Simulation summary

compound; symmetry; case; theory; remark; formation energy from the elements [eV per atom]
PSe2; R-3m; -; OFR2; doubtful: it includes the strain energy of another functional's geometry; 0.0
In4PSb3; I-42m; -; r2SCAN; -; -0.3
Pd4NiCuSn2; Pmmm; -; LDA; doubtful: it includes the strain energy of another functional's geometry; -0.4
FeTeSe; P2/m; -; optB88-vdW; doubtful: it includes the strain energy of another functional's geometry; -0.2
Hf5Se3S; Cm; -; optB88-vdW; doubtful: it includes the strain energy of another functional's geometry; -1.0
SnGeAs2; I-42d; -; r2SCAN; doubtful: it relaxed to a cell whose proportions differ from the given one's by over 8%; 0.2
Mg4In3Ga; P4/mmm; -; PBEsol+D3(BJ); -; -0.2
In3SbAs2; Imm2; -; SCAN; doubtful: it includes the strain energy of another functional's geometry; -0.3
Nb2SSeTe2; P3m1; P3m1 order with 27% unlike pairs; r2SCAN+D3(BJ); -; -0.8
W6InSn; Pm-3; -; SevenNet-l3i5 (machine-learned potential); -; 0.4
Ag2CdSnTeS2Se; Cm; -; PET-MAD-S 1.6+D3(BJ) (machine-learned potential); -; -0.4
Pb2Cd3SnSe6; P3m1; -; PET-OMAD-S (machine-learned potential); -; -0.5
RbPrS2; R-3m; -; SevenNet-0 (machine-learned potential); -; -1.8
GeSb2S2Te2; Imm2; -; PBEsol; -; -0.1
MoZrN2; P-6m2; -; HSE06; doubtful: it includes the strain energy of another functional's geometry; -0.9
Sn2In2Te5; P-3m1; P-3m1 order with 0% unlike pairs; MACE-MPA-0 (machine-learned potential); doubtful: it includes the strain energy of another functional's geometry; -0.3
HgGeSe; P3m1; -; mBEEF; doubtful: it includes the strain energy of another functional's geometry; 0.0
Ti4In2Sn5Ge; Cm; -; LAK; doubtful: it includes the strain energy of another functional's geometry; 0.0
BaCaAsBr; R-3m; -; PBEsol; -; -1.6
Sr4Hg3Ga; Pmm2; -; HSE06; -; -0.5
Mn2SiGe; P21; -; SevenNet-0 (machine-learned potential); -; -0.3
Cs2AlGaC4O12; P-1; -; PBEsol; -; -1.9
As2TeSeBr2; Cm; -; rVV10; -; -0.3
H5AsCl2; Imm2; -; SevenNet-l3i5+D3(BJ) (machine-learned potential); -; -0.2